Q: What does revPBE give for monoclinic ordered W0.5Mo0.5SSe (Pm, #6) (-1.5% biaxial strain in the (001) plane)?
A: The hole mass (harmonic mean over directions) is 0.814 m_e.